Crystal	Symmetry	Case	Functional	Remark	Result
AuCdP3	C2/m	-	WC	-	density of states at the Fermi level 0.212 states/eV per atom
C4ErZr	Pmmm	-	PET-OMat-S (machine-learned potential)	without LO-TO splitting	top optical phonon 921 cm-1
ordered HgBr0.5I0.5	I4mm	biaxially strained by +3% in the (110) plane	PBE0@PBE	doubtful: the k-points may have missed a band edge, or a crossing of bands	calculated smallest direct gap 3.801 eV
ErRh3C	Pm-3m	-	GGA-PBE	-	net moment 0.56 μB/atom
MoO8Ta3	Cm	pressure: 6 GPa	GGA-PBE	-	volume 13.0 Å³/atom
KS2Sb	R-3m	-	PET-MAD-S 1.6+D3(BJ) (machine-learned potential)	without LO-TO splitting	top optical phonon 248 cm-1
GePdTi	P-62m	biaxially strained by -3% in the (0001) plane	rev-vdW-DF2	-	density of states within about 0.2 eV of the Fermi level 0.587 states/eV per atom
ordered Mg0.5Cd0.5Te	P-4m2	-	PET-OMat-S (machine-learned potential)	without LO-TO splitting	top optical phonon 246 cm-1
HCrO2	Cmcm	-	r²SCAN+rVV10	-	largest spin moment on one atom 2.902 μB
HfSiO4	Pmma	-	GGA-PBE	-	mean electron mass 0.75 m_e
GeSi5N8	R-3m	-3% biaxial strain in the (0001) plane	PET-OMat-S (machine-learned potential)	-	volume 8.3 Å³/atom
CdO2Pb	P4/nmm	-	r²SCAN+rVV10	-	volume 16.7 Å³/atom
ordered SrHf0.5Ti0.5O3	P4/mmm	-	GGA-PBE	-	mean electron mass 0.62 m_e
InSe	-	sheet	PBE0@PBE	-	ionization energy 6.13 eV
ordered Hf0.5Zr0.5GeO4	Pm	-	GGA-PBE	-	volume 11.9 Å³/atom
GaGeInTe4	I-4m2	-	GGA-PBEsol	-	volume 28.2 Å³/atom